Within DFT (PBEsol), a silicon atom occupying a nitrogen lattice site in Al3NO3 (space group R-3m, #166) (on 1 of 4 sublattice sites) (remark: doubtful) is found to have a net spin magnetic moment per cell of 0.118 Bohr magnetons and a largest on-site spin moment of 0.027 Bohr magnetons.

The (010) surface of BaScGa8 (space group C2/m) (4.6 Å film) was studied in rev-vdW-DF2 (remark: doubtful: it includes the strain energy of another functional's geometry), where its surface energy equals 0.7 J m⁻².

A gallium atom occupying a tin lattice site in SnGe7 (space group Cm, #8) (on 1 of 4 sublattice sites) was studied in DFT (LDA), where its calculated HOMO-LUMO energy gap ΔEHL equals 0.000 eV.

Within DFT (PBE), a (001)-oriented rock-salt scandium mononitride surface (thickness t = 6.7 Å) (remark: doubtful: it includes the strain energy of another functional's geometry) is found to have a surface energy of 1.2 J m⁻².

Si5C7 (space group P1) was studied in SCAN, where its formation energy per atom equals 0.7 eV per atom.

Within DFT (PBE), Cu substituting for Ni (site 1 of 2) in PtNi3Al4 (space group P4/mmm) (1 in 12) is found to have an a-axis lattice constant of 2.942 Å, a lattice parameter c of 11.88 Å, a mean distance between the dopant and its 8 nearest neighbours of 2.556 Å and an atomic volume change ΔΩ/Ω0 of 0.630 %.

Within DFT (PBE), Cd3HgSe3S (space group Pm) is found to have a mean Se–neighbor distance (4 nearest neighbors) of 2.683 Å and a mean S–neighbor distance (4 nearest neighbors) of 2.587 Å.

Within DFT (PBE), neutral indium on the aluminum site in Cu2InAlO4 (space group P-3m1, #164) (32 atoms per supercell, pure elements as reference) (remark: doubtful: it includes the strain energy of another functional's geometry) is found to have a formation energy E_f of 4.0 eV.

a (001)-oriented TaSTe surface (space group I-4m2, #119) (thickness t = 15.7 Å) was studied in DFT (PBEsol), where its average DOS within approximately ±0.2 eV of the Fermi level equals 0.521 states/eV per atom.

InGa4As4Sb (space group R3m, #160) was studied in PET-OMat-S+D3(BJ) (machine-learned potential) (remark: without LO-TO splitting), where its highest-frequency Γ mode without LO–TO splitting equals 261 cm⁻¹.

A neutral tellurium-site vacancy (next to 3 Ni) in PtNiTe2 (space group R3m, #160) ((0001)-oriented, in-plane biaxial strain of +1.5%, supercell size 28 atoms) was studied in rev-vdW-DF2, where its mean outward relaxation of the nearest neighbours around the defect equals -0.020 Å and its maximum host-atom displacement Δr_max equals 0.583 Å.

Within hybrid DFT (HSE06), neutral oxygen at an interstitial site in ScInN2 (space group P4/mmm, #123) (32-atom supercell) is found to have a calculated largest eigenvalue gap in the neighborhood of the Fermi level of 1.755 eV and a calculated HOMO-LUMO energy gap ΔEHL of 1.755 eV.